Crystal	Symmetry	Case	Method	Result
Ti2Nb5Mo	I4/mmm	(100) slab, 4.6 Å slab	SOGGA	average DOS within approximately ±0.2 eV of the Fermi level 1.481 states/eV per atom
AgAl6	I4/mmm	-	GGA-PBEsol	average DOS within approximately ±0.2 eV of the Fermi level 0.361 states/eV per atom
CaMgIn	Pnma	(001) surface, 17.5 Å film	GGA-PBEsol	average DOS within approximately ±0.2 eV of the Fermi level 0.750 states/eV per atom
Ba2Sc2Sb2P	I4/mmm	(100) surface, 4.9 Å film	HSE	average DOS within approximately ±0.2 eV of the Fermi level 0.757 states/eV per atom
La3Bi2Se	P-3m1	(10-10) slab, 3.9 Å slab	HSE03	average DOS within approximately ±0.2 eV of the Fermi level 0.551 states/eV per atom
Ba6NO3F2	C2/m	(010) slab, 11.7 Å slab	r²SCAN	average DOS within approximately ±0.2 eV of the Fermi level 0.316 states/eV per atom
Heusler Co2MnGa	Fm-3m	(110) surface, 6.0 Å film	rSCAN	average DOS within approximately ±0.2 eV of the Fermi level 0.936 states/eV per atom; spin polarisation in the vicinity of the Fermi level -19.96 %; highest spin moment of any atom 3.469 μB
Au2Ag6Sb	Immm	(010) surface, 17.4 Å film	GGA-PBEsol	average DOS within approximately ±0.2 eV of the Fermi level 0.323 states/eV per atom
CoNiCu4	P3m1	(11-20) slab, 5.0 Å slab	HSE	average DOS within approximately ±0.2 eV of the Fermi level 0.245 states/eV per atom; spin polarisation in the vicinity of the Fermi level -4.76 %; highest spin moment of any atom 2.257 μB
TiTe (titanium(II) telluride)	P4/nmm	-	MS-B86bl	average DOS within approximately ±0.2 eV of the Fermi level 0.649 states/eV per atom; average Fermi velocity 2.346 10⁵ m/s
Co2Zn2Ga	P4/mbm	(100) slab, 5.9 Å slab	AM05	average DOS within approximately ±0.2 eV of the Fermi level 0.990 states/eV per atom; spin polarisation in the vicinity of the Fermi level -54.56 %; highest spin moment of any atom 1.247 μB
ScTi2N2	Immm	-	GGA-PBEsol	average DOS within approximately ±0.2 eV of the Fermi level 0.535 states/eV per atom
V3PtN	C2/m	(100) slab, 17.6 Å slab	GGA-PBEsol	average DOS within approximately ±0.2 eV of the Fermi level 0.869 states/eV per atom
MoCu	P4/mmm	(110) slab, 9.1 Å slab	r²SCAN	average DOS within approximately ±0.2 eV of the Fermi level 1.149 states/eV per atom
MoRh4Pt4	I4/mmm	-	DFT-LDA	average DOS within approximately ±0.2 eV of the Fermi level 0.991 states/eV per atom
Ti5In	P-62m	(10-10) slab, 17.5 Å slab	rev-vdW-DF2	average DOS within approximately ±0.2 eV of the Fermi level 1.321 states/eV per atom